formula & space group & system & functional & remark & result \\
\hline
Mg$_{3}$HgTe$_{4}$ & #215 & - & r2SCAN+rVV10 & no self-trapped carrier was found & E$_{ST}$(h⁺) 0.00 eV \\
HgCd$_{5}$O$_{6}$ & #12 & - & r²SCAN & - & formation energy per atom -1.08 eV per atom \\
Ba$_{4}$PdIn$_{3}$ & #25 & - & r²SCAN & - & net magnetization 0.00 μ_B/atom \\
Y$_{7}$Pd$_{40}$PtSn$_{8}$ & #139 & non-spin-polarized & r²SCAN & - & volume 17.8 Å³ per atom \\
Pb7ZnSn8Te16 & Cm & start: r²SCAN & GW (G0W0@r2SCAN) & - & calculated band-gap energy 0.31 eV \\
FePd$_{23}$Sb$_{12}$Te$_{12}$ & #146 & - & r²SCAN & the magnetic order is undecided & net magnetization 0.00 μ_B/atom \\
Sr$_{2}$WO$_{5}$ & #62 & - & r2SCAN+rVV10 & - & elongation of the equilibrium crystal habit 1.3; ECS flatness 1.02; surface area fraction of the dominant form on the equilibrium crystal shape 42 %; Wulff-averaged surface energy 0.95 J/m2; formation energy of a 5 nm nanoparticle -2.911 eV per atom; sphericity of the Wulff shape 0.919 \\
MnCoAl5 & P4/mmm & - & r²SCAN & - & volume 14.7 Å³ per atom \\
MoCd7Sn8Sb8As8 & P1 & - & r2SCANh & - & calculated band-gap energy 0.29 eV \\
CuCd$_{2}$AlTe$_{4}$ & #121 & - & r²SCAN & - & ρ 5.52 g/cm^3; E$_{hull}$ (compound itself excluded from the hull) 15 meV/atom; atomisation energy per atom 2.82 eV per atom \\
CdZr$_{4}$N$_{3}$ & #194 & - & r²SCAN & - & G 91 GPa; tensile modulus 232 GPa \\
RhAlSi & #11 & (100)-oriented surface & r²SCAN & - & WF 4.58 eV \\
Cu3POSe3 & Cm & Si on P's site & a hydrogen-like model (on r2SCAN's band mass) & a hydrogen-like estimate & depth of the deepest CTL from the closest band edge 0.06 eV; acceptor transition level of the dopant relative to the valence-band maximum 0.06 eV \\
Bi$_{3}$SbSe$_{6}$ & #160 & (0001)-oriented surface & r2SCAN+rVV10 & - & surface energy γ 0.15 J/m2 \\
Cd$_{4}$ZnTe$_{5}$ & #160 & (11-20)-oriented surface & r2SCAN+rVV10 & - & surface energy γ 0.36 J/m2 \\
Ba$_{3}$Sc$_{2}$O$_{5}$Te & #123 & - & r2SCAN, harmonic & - & lowest zone-centre optical mode frequency calculated with r2SCAN (negative if imaginary) 66 cm-1; highest Γ-point phonon frequency without LO-TO splitting (r2SCAN) 725 cm-1; DFT (r2SCAN) frequency of the lowest-lying period-doubling lattice mode (imaginary taken as negative) 35 cm-1; r²SCAN minimum phonon frequency (negative if imaginary, otherwise set to 0) 0 cm-1; maximum phonon wavenumber at the r2SCAN level 788 cm-1; mean vibrational frequency from the r²SCAN functional 245 cm-1 \\